crystal, space group, system, theory, result, experimental value
Y6WO12, "R-3, No. 148", under 12 GPa, HSE06 hybrid DFT, computed smallest direct gap 4.460 eV; median energy of the optical transitions 10.76 eV, -
ordered Sc0.5In0.5N, "P3m1, No. 156", uniaxially strained by -3.6% along [0001], HSE06 hybrid DFT, computed smallest direct gap 1.747 eV, -
CaIn2Te4, "I422, No. 97", (001) in-plane biaxial strain of -1.5%, HSEsol, computed smallest direct gap 1.586 eV, -
BaScCuSe3, "Cmcm, No. 63", -, GLLB-SC, computed smallest direct gap 2.096 eV, -
C9H5N, P-1, -, vdW-DF-cx, computed smallest direct gap 2.969 eV, -
Ga2Al5P4As3, "R3m, No. 160", "biaxially strained by +1.5% in the (10-10) plane, cell otherwise fixed", HSE06 hybrid DFT, "computed smallest direct gap 2.358 eV; energy relative to the unstrained cell 5.833 meV/atom; mean in-plane stress, positive in tension 2.881 GPa", -
C8H26B2N4, "P-1, No. 2", -, HSE06+D3, computed smallest direct gap 5.509 eV, -
Zn2Si2P3Sb, C2, on the lattice of Zn2Si2As3Sb, HSEsol, computed smallest direct gap 1.510 eV, -
Li2HPS4, "P1, No. 1", uniaxially strained by -1% along [100], HSE06 hybrid DFT, "computed smallest direct gap 3.768 eV; energy relative to the unstrained cell 0.155 meV/atom; uniaxial stress, positive in tension -0.206 GPa", -
In6WO12, "R-3, No. 148", uniaxially strained by +3.6% along [0001], TPSS, computed smallest direct gap 1.990 eV, -
N-Nb2O5, -, (001) in-plane biaxial strain of -1.2%, DFT-LDA, computed smallest direct gap 2.119 eV, "unstrained Nb2O5 (orthorhombic, Pbam): band gap = 3.5 eV"
GaBAs2, "R3m, No. 160", -, revTPSS, computed smallest direct gap 0.194 eV, -